compound & symmetry & system & functional & N↑ − N↓ in the atom's Voronoi cell [electrons] \\
\hline
beta-Si3N4 & P63/m & Mn on Si's site, charge 0, spin 3/2, about Cs symmetry, nucleus: Si with 4 N at 1.73 to 1.75 Å, 3.1 Å from the atom with the most spin, mean of 2 alike & PBEsol on HSE06 geometries & 0.011 \\